compound; symmetry; theory; ΔHf [eV/atom]
NdAlGe; I41md, no. 109; r2SCAN+D3; -0.8